Relaxed structures from a DFT study of the Ga vacancy at the Ga core of the 30° Shockley partial in GaP (F-43m)

They can include metastable forms and reference structures, such as a clean host or a free molecule. Learned potentials proposed many of the starting structures, and made any amorphous part.

The defect in the dipole's cell (Ga287P288, charge -1), relaxed in r2SCAN:
575
Lattice="20.6184 -18.908 0.9328 19.5518 18.908 -0.8187 0 0 15.4207" pbc="T T T"
P 12.012 9.061 -0.331
Ga 27.631 9.859 -0.283
P 16.53 5.897 -0.174
P 23.23 5.891 -0.152
Ga 25.447 6.674 -0.202
P 18.743 9.037 -0.155
P 25.423 9.032 -0.205
Ga 14.255 9.836 -0.217
Ga 20.972 9.82 -0.153
P 14.277 12.207 -0.187
Ga 16.581 3.533 -0.11
Ga 23.29 3.536 -0.096
Ga 18.761 6.675 -0.145
P 20.982 12.181 -0.116
Ga 16.524 12.974 -0.12
Ga 23.211 12.971 -0.144
P 23.251 15.33 -0.069
P 16.582 15.337 -0.035
Ga 18.832 16.13 -0.013
P 12.281 -0.407 0.117
Ga 14.486 0.388 0.059
Ga 21.193 0.387 0.052
Ga 12.421 -2.757 0.267
Ga 25.843 -2.779 0.267
P 28.16 -6.653 0.411
Ga 10.27 -5.878 0.453
P 10.22 -3.525 0.459
P 8.068 -6.708 0.572
Ga 30.354 -5.716 0.561
P 30.279 -3.251 0.581
Ga 5.93 -2.779 0.693
P 6.098 -0.415 0.836
Ga 32.587 -2.635 0.868
Ga 3.902 0.393 0.915
P 39.621 -0.408 1.067
Ga 37.433 0.408 1.121
P 4.083 2.761 1.157
Ga 6.351 3.534 1.23
P 32.807 -0.23 1.289
P 6.394 5.906 1.324
Ga 33.237 3.616 1.426
P 33.208 5.955 1.46
Ga 8.648 6.661 1.5
P 10.953 2.688 1.624
P 31.031 2.825 1.598
Ga 28.761 6.733 1.589
P 28.747 9.074 1.618
Ga 10.887 9.878 1.567
Ga 13.183 3.51 1.736
P 13.153 5.887 1.663
P 26.574 5.874 1.711
Ga 15.389 6.676 1.739
P 15.38 9.045 1.721
Ga 24.307 9.814 1.733
P 17.723 2.748 1.836
P 24.414 2.74 1.831
Ga 19.944 3.53 1.846
Ga 26.628 3.504 1.794
P 19.886 5.889 1.789
Ga 22.108 6.672 1.778
P 22.084 9.029 1.771
Ga 17.618 9.823 1.77
P 17.636 12.187 1.807
P 24.304 12.169 1.772
Ga 19.872 12.972 1.821
P 30.831 0.646 1.922
P 19.924 15.334 1.903
Ga 22.163 16.134 1.882
P 15.641 -0.398 1.993
P 22.345 -0.408 1.976
Ga 11.111 0.339 2.04
Ga 17.848 0.389 1.969
Ga 24.556 0.388 1.979
P 18.02 -16.134 2.114
Ga 20.25 -15.343 2.088
P 20.229 -3.545 2.109
Ga 15.752 -2.755 2.119
Ga 22.45 -2.768 2.122
P 20.304 -12.982 2.164
Ga 15.878 -12.175 2.213
Ga 22.539 -12.2 2.179
P 15.87 -9.824 2.237
P 22.553 -9.837 2.208
Ga 18.092 -9.041 2.201
P 18.066 -6.685 2.184
P 24.775 -6.694 2.235
Ga 13.601 -5.901 2.246
Ga 20.288 -5.904 2.176
P 13.547 -3.549 2.192
P 26.953 -3.543 2.239
Ga 24.789 -9.058 2.256
Ga 11.412 -9.041 2.34
Ga 27.011 -5.9 2.314
P 29.28 -9.858 2.402
P 11.388 -6.692 2.357
P 31.518 -6.636 2.464
Ga 6.968 -5.94 2.528
Ga 9.172 -2.756 2.475
Ga 29.033 -2.357 2.508
P 6.98 -3.6 2.602
Ga 33.769 -5.882 2.653
P 33.813 -3.506 2.729
Ga 36.093 -2.773 2.83
P 2.763 -0.403 2.837
Ga 7.199 0.377 2.808
Ga 0.559 0.398 2.9
P 36.325 -0.412 3.022
P 9.261 -0.535 3.101
Ga 34.164 0.42 3.136
P 7.458 2.732 3.171
P 34.285 2.784 3.326
Ga 32.092 6.721 3.401
Ga 9.748 3.434 3.477
Ga 29.839 3.642 3.492
P 9.767 5.836 3.463
P 29.861 5.97 3.495
P 12.008 9.053 3.52
Ga 27.98 -0.133 3.646
P 27.791 2.485 3.575
Ga 12.002 6.664 3.563
Ga 25.455 6.663 3.641
P 25.422 9.019 3.646
Ga 14.248 9.839 3.634
Ga 27.634 9.827 3.571
P 14.355 2.729 3.698
Ga 16.578 3.53 3.745
P 16.526 5.893 3.681
P 23.234 5.882 3.699
Ga 18.757 6.673 3.71
P 18.738 9.034 3.699
Ga 20.967 9.818 3.703
P 14.266 12.215 3.66
P 20.976 12.178 3.74
Ga 16.515 12.976 3.736
Ga 23.204 12.967 3.714
P 21.077 2.739 3.78
Ga 23.288 3.524 3.753
P 16.567 15.34 3.825
P 23.24 15.328 3.794
Ga 18.816 16.131 3.842
P 25.652 -0.455 3.9
P 19.003 -0.402 3.897
Ga 14.535 0.369 3.932
Ga 21.21 0.38 3.888
P 21.341 -16.141 4.01
Ga 23.589 -15.353 4.023
P 16.891 -3.548 4.044
Ga 19.101 -2.76 4.024
P 12.345 -0.42 3.995
Ga 16.943 -15.33 4.063
P 16.973 -12.974 4.126
P 23.648 -12.987 4.108
Ga 19.198 -12.192 4.099
P 19.201 -9.834 4.126
Ga 21.429 -9.057 4.132
P 21.402 -6.701 4.114
Ga 16.944 -5.904 4.109
Ga 23.63 -5.933 4.147
P 23.546 -3.581 4.081
Ga 12.443 -2.772 4.137
Ga 25.757 -2.805 4.11
Ga 25.894 -12.21 4.178
P 12.535 -9.845 4.238
P 25.916 -9.838 4.199
Ga 14.752 -9.049 4.172
P 14.73 -6.697 4.158
Ga 28.159 -9.053 4.307
P 28.166 -6.672 4.264
Ga 10.298 -5.959 4.335
P 30.427 -3.45 4.286
P 8.075 -6.738 4.43
Ga 30.4 -5.833 4.364
P 10.266 -3.627 4.364
Ga 5.914 -2.774 4.557
Ga 30.965 0.622 4.617
Ga 32.702 -2.748 4.677
P 6.038 -0.406 4.721
Ga 3.855 0.395 4.803
P 39.583 -0.406 4.923
P 33.001 -0.403 4.997
Ga 37.382 0.401 4.995
P 4.069 2.761 5.021
Ga 6.337 3.533 5.089
P 6.387 5.901 5.186
P 30.992 2.849 5.347
Ga 33.188 3.625 5.25
P 33.207 5.962 5.31
Ga 8.643 6.653 5.356
Ga 10.89 9.856 5.428
P 10.933 2.652 5.482
Ga 26.659 3.414 5.499
P 26.582 5.81 5.522
P 13.143 5.868 5.518
Ga 28.758 6.699 5.456
P 28.749 9.043 5.477
Ga 13.178 3.486 5.587
P 19.887 5.889 5.642
Ga 15.381 6.667 5.592
Ga 22.11 6.667 5.626
P 15.372 9.038 5.572
P 22.08 9.024 5.624
Ga 17.612 9.816 5.624
Ga 24.304 9.801 5.583
P 24.294 12.155 5.625
P 29.096 -0.397 5.738
P 17.734 2.748 5.688
P 24.421 2.717 5.666
Ga 19.952 3.53 5.697
P 17.628 12.18 5.659
Ga 19.863 12.966 5.676
Ga 22.139 16.129 5.737
P 15.715 -0.409 5.839
P 22.323 -0.418 5.833
Ga 17.901 0.39 5.819
Ga 24.534 0.362 5.802
P 19.908 15.327 5.755
Ga 20.24 -15.345 5.95
Ga 11.149 0.308 5.925
P 18.008 -16.14 5.979
P 20.298 -12.983 6.021
Ga 22.534 -12.199 6.037
P 18.062 -6.688 6.041
Ga 20.283 -5.908 6.033
P 13.589 -3.58 6.037
P 20.218 -3.551 5.97
Ga 15.784 -2.767 5.973
Ga 22.435 -2.773 5.984
Ga 15.874 -12.175 6.066
P 15.868 -9.825 6.092
P 22.552 -9.835 6.064
Ga 24.791 -9.056 6.116
Ga 18.089 -9.043 6.057
P 24.783 -6.69 6.09
Ga 13.623 -5.932 6.099
P 27.002 -3.524 6.067
Ga 11.43 -9.113 6.193
P 11.431 -6.783 6.205
Ga 27.022 -5.89 6.165
Ga 29.272 -2.721 6.164
P 29.278 -9.869 6.259
P 31.523 -6.668 6.326
Ga 6.959 -5.968 6.375
Ga 9.178 -2.907 6.352
Ga 33.77 -5.906 6.525
P 6.954 -3.626 6.459
P 33.814 -3.537 6.621
Ga 36.074 -2.762 6.694
P 2.706 -0.408 6.695
Ga 0.524 0.401 6.748
Ga 7.065 0.376 6.714
P 36.214 -0.391 6.897
P 9.157 -0.619 7.041
Ga 34.002 0.446 7.008
P 7.457 2.716 7.029
P 34.223 2.801 7.171
Ga 9.76 3.432 7.34
Ga 29.89 3.56 7.339
P 9.765 5.83 7.319
Ga 32.098 6.709 7.266
P 29.885 5.918 7.352
Ga 12.004 6.656 7.421
P 12.008 9.042 7.382
Ga 27.63 9.818 7.416
P 14.372 2.738 7.55
P 27.713 2.745 7.497
P 16.529 5.899 7.535
P 23.236 5.875 7.546
Ga 25.462 6.629 7.463
P 25.426 8.994 7.484
Ga 14.25 9.824 7.493
P 14.272 12.194 7.523
Ga 27.879 0.406 7.601
P 21.088 2.738 7.631
Ga 16.593 3.536 7.595
Ga 23.305 3.52 7.593
Ga 18.761 6.675 7.563
P 18.735 9.036 7.556
Ga 20.965 9.815 7.556
P 20.966 12.174 7.596
Ga 16.515 12.97 7.59
Ga 23.193 12.959 7.566
P 23.212 15.316 7.646
P 25.672 -0.411 7.732
Ga 14.616 0.384 7.748
Ga 21.21 0.381 7.748
P 16.569 15.333 7.673
Ga 18.811 16.13 7.698
P 12.459 -0.448 7.789
P 19.007 -0.402 7.769
P 21.334 -16.141 7.867
Ga 16.902 -15.337 7.916
Ga 23.579 -15.347 7.885
P 16.898 -3.551 7.911
P 23.593 -3.55 7.924
Ga 19.105 -2.76 7.887
P 16.96 -12.977 7.983
P 23.643 -12.985 7.966
Ga 19.188 -12.193 7.955
Ga 25.892 -12.218 8.041
P 19.2 -9.832 7.983
Ga 14.756 -9.055 8.033
Ga 21.43 -9.05 7.987
P 14.737 -6.703 8.024
P 21.411 -6.689 7.969
Ga 16.949 -5.907 7.971
Ga 23.643 -5.911 7.998
Ga 12.492 -2.81 7.971
Ga 25.826 -2.765 7.95
P 12.543 -9.859 8.113
P 25.915 -9.845 8.058
P 28.164 -6.678 8.119
Ga 28.158 -9.059 8.162
Ga 10.325 -6.066 8.152
Ga 30.406 -5.858 8.227
P 10.347 -3.758 8.16
P 30.431 -3.475 8.167
P 8.075 -6.751 8.276
Ga 5.877 -2.788 8.411
Ga 32.694 -2.71 8.554
P 5.917 -0.419 8.593
Ga 3.763 0.406 8.661
P 39.573 -0.407 8.768
Ga 37.384 0.402 8.816
P 32.867 -0.357 8.925
P 4.061 2.761 8.879
Ga 6.346 3.508 8.96
P 6.389 5.883 9.046
Ga 33.167 3.613 9.14
P 33.205 5.956 9.184
Ga 8.643 6.647 9.216
P 9.218 -0.624 9.337
P 10.988 2.683 9.33
P 30.957 2.88 9.283
Ga 28.768 6.719 9.289
P 28.753 9.06 9.323
Ga 10.889 9.855 9.289
Ga 13.21 3.524 9.442
Ga 26.615 3.538 9.44
P 13.157 5.896 9.378
P 26.569 5.892 9.405
P 15.376 9.049 9.438
Ga 24.312 9.802 9.423
P 24.413 2.74 9.535
P 17.738 2.751 9.544
Ga 19.959 3.53 9.548
P 19.893 5.889 9.495
Ga 15.394 6.681 9.451
Ga 22.118 6.667 9.478
P 22.087 9.025 9.475
Ga 17.614 9.824 9.483
P 17.623 12.187 9.522
P 24.305 12.158 9.468
Ga 19.859 12.968 9.535
P 28.895 -0.407 9.578
Ga 24.539 0.384 9.645
P 19.896 15.329 9.617
Ga 22.128 16.127 9.597
P 15.699 -0.401 9.709
P 22.333 -0.407 9.692
Ga 11.32 0.346 9.668
Ga 17.894 0.394 9.687
P 17.996 -16.14 9.823
Ga 20.227 -15.343 9.801
P 20.235 -3.543 9.827
Ga 15.786 -2.76 9.832
Ga 22.456 -2.765 9.83
P 20.294 -12.982 9.875
Ga 15.87 -12.175 9.928
Ga 22.529 -12.198 9.893
P 22.548 -9.835 9.919
Ga 18.091 -9.041 9.916
P 18.068 -6.684 9.903
P 24.775 -6.694 9.944
Ga 20.29 -5.903 9.89
P 13.592 -3.572 9.906
P 26.969 -3.543 9.928
Ga 30.942 0.625 9.915
P 15.87 -9.823 9.955
Ga 24.786 -9.059 9.971
Ga 13.624 -5.925 9.957
Ga 27.011 -5.907 10.018
Ga 9.214 -2.905 10.03
Ga 29.198 -2.723 9.999
P 29.277 -9.872 10.114
Ga 11.434 -9.097 10.06
P 11.43 -6.767 10.078
P 31.526 -6.669 10.192
Ga 6.971 -5.956 10.223
P 6.981 -3.608 10.289
Ga 33.776 -5.911 10.379
P 33.827 -3.545 10.468
Ga 36.094 -2.778 10.55
Ga 7.237 0.327 10.46
P 2.663 -0.411 10.563
Ga 0.482 0.401 10.618
P 36.323 -0.418 10.747
Ga 34.143 0.371 10.828
P 7.517 2.68 10.875
P 34.252 2.758 11.02
Ga 32.103 6.748 11.127
Ga 9.797 3.431 11.198
Ga 29.892 3.712 11.217
P 9.777 5.834 11.171
P 29.868 6.028 11.227
Ga 12.007 6.677 11.283
Ga 25.448 6.693 11.334
P 25.423 9.041 11.348
P 12.003 9.069 11.253
Ga 27.643 9.83 11.274
P 14.369 2.747 11.406
P 27.736 2.768 11.368
P 16.535 5.899 11.39
P 23.237 5.889 11.409
Ga 18.766 6.675 11.417
P 18.743 9.036 11.408
Ga 14.248 9.842 11.358
Ga 20.974 9.817 11.409
P 14.259 12.216 11.398
P 20.978 12.177 11.446
Ga 23.207 12.963 11.414
Ga 27.797 0.391 11.491
P 21.083 2.745 11.494
Ga 16.593 3.536 11.451
Ga 23.294 3.531 11.458
Ga 16.509 12.978 11.458
P 23.242 15.322 11.486
P 19.006 -0.395 11.636
P 25.617 -0.408 11.618
Ga 14.542 0.388 11.6
Ga 21.218 0.389 11.613
P 16.554 15.341 11.555
Ga 18.805 16.131 11.568
P 21.324 -16.14 11.719
Ga 23.575 -15.348 11.741
Ga 19.109 -2.754 11.743
P 12.356 -0.418 11.655
Ga 16.908 -15.341 11.769
P 16.967 -12.979 11.838
P 23.642 -12.983 11.821
Ga 19.192 -12.192 11.812
P 19.203 -9.831 11.84
Ga 21.431 -9.049 11.844
P 21.413 -6.688 11.826
Ga 16.949 -5.895 11.83
P 16.897 -3.538 11.773
P 23.588 -3.55 11.783
Ga 12.455 -2.776 11.813
Ga 25.815 -2.763 11.818
Ga 25.893 -12.217 11.895
P 25.917 -9.842 11.91
Ga 14.76 -9.034 11.892
P 14.735 -6.684 11.888
Ga 23.643 -5.911 11.855
P 12.544 -9.822 11.984
Ga 28.159 -9.053 12.015
P 28.167 -6.669 11.972
Ga 10.303 -5.954 11.99
P 10.279 -3.618 11.983
P 30.424 -3.433 12.013
P 8.081 -6.733 12.13
Ga 30.403 -5.827 12.081
Ga 5.913 -2.767 12.254
Ga 32.716 -2.732 12.4
P 6.025 -0.404 12.382
Ga 31.024 0.649 12.389
Ga 3.843 0.39 12.461
P 39.565 -0.407 12.664
Ga 37.366 0.399 12.725
P 4.08 2.754 12.718
P 33.047 -0.403 12.778
Ga 6.366 3.492 12.796
P 6.4 5.878 12.888
Ga 33.199 3.634 12.959
P 33.218 5.972 13.028
P 31.004 2.883 13.093
Ga 8.649 6.655 13.064
P 10.981 2.692 13.195
P 13.161 5.896 13.229
Ga 28.774 6.742 13.188
P 28.752 9.084 13.203
Ga 10.876 9.902 13.158
P 9.082 -0.549 13.251
Ga 13.199 3.523 13.299
Ga 26.601 3.597 13.254
P 26.563 5.939 13.264
Ga 15.396 6.681 13.304
Ga 22.113 6.673 13.338
P 15.385 9.048 13.288
P 22.086 9.03 13.334
Ga 17.623 9.822 13.335
Ga 24.308 9.813 13.295
P 24.304 12.167 13.33
P 29.098 -0.348 13.405
P 17.728 2.751 13.403
P 24.418 2.755 13.401
Ga 19.949 3.531 13.411
P 19.89 5.89 13.353
P 17.639 12.185 13.372
Ga 19.875 12.97 13.386
Ga 22.165 16.13 13.443
Ga 17.853 0.393 13.54
Ga 24.534 0.398 13.534
P 19.927 15.33 13.465
P 15.641 -0.392 13.566
P 22.334 -0.402 13.571
Ga 11.166 0.336 13.558
P 18.002 -16.14 13.682
Ga 20.234 -15.344 13.659
P 20.298 -12.982 13.732
Ga 22.534 -12.195 13.75
Ga 20.291 -5.898 13.746
P 20.234 -3.539 13.684
Ga 22.457 -2.763 13.691
Ga 15.758 -2.749 13.687
Ga 15.882 -12.165 13.777
P 15.875 -9.814 13.809
P 22.554 -9.83 13.775
Ga 18.096 -9.034 13.771
Ga 24.792 -9.05 13.824
P 18.069 -6.678 13.758
P 24.784 -6.681 13.798
Ga 13.605 -5.895 13.814
P 13.554 -3.542 13.761
P 26.99 -3.517 13.78
Ga 11.418 -9.034 13.919
P 11.392 -6.686 13.935
Ga 27.02 -5.888 13.871
Ga 9.165 -2.756 13.912
Ga 29.22 -2.68 13.878
P 29.278 -9.86 13.968
P 31.49 -6.596 14.081
Ga 6.967 -5.943 14.076
P 6.978 -3.605 14.143
Ga 33.753 -5.878 14.257
Ga 7.264 0.358 14.345
P 33.772 -3.501 14.377
Ga 36.056 -2.759 14.427
P 2.759 -0.408 14.4
Ga 0.566 0.398 14.463
P 36.231 -0.392 14.657
Ga 34.034 0.464 14.738
P 7.493 2.714 14.745
P 34.254 2.812 14.873
Ga 27.768 0.603 15.007
Ga 9.774 3.451 15.046
P 9.774 5.847 15.026
Ga 32.105 6.743 14.971
Ga 29.953 3.584 15.064
P 29.9 5.94 15.089
Ga 12.009 6.672 15.13
P 27.728 2.874 15.212
P 14.355 2.746 15.264
P 21.078 2.744 15.351
P 18.984 -0.398 15.48
P 25.73 -0.402 15.493
P 21.347 -16.14 15.569
Ga 23.595 -15.351 15.584
Ga 16.93 -15.33 15.626
P 16.881 -3.539 15.62
P 23.602 -3.535 15.637
Ga 19.095 -2.756 15.594
P 16.972 -12.971 15.692
P 23.653 -12.985 15.671
Ga 19.198 -12.188 15.667
Ga 25.902 -12.212 15.737
P 19.208 -9.827 15.693
Ga 14.755 -9.033 15.743
Ga 21.437 -9.045 15.699
P 14.724 -6.681 15.734
P 21.42 -6.682 15.679
Ga 16.94 -5.895 15.68
Ga 23.652 -5.902 15.711
P 12.536 -9.819 15.825
P 25.921 -9.836 15.761
Ga 28.164 -9.042 15.87
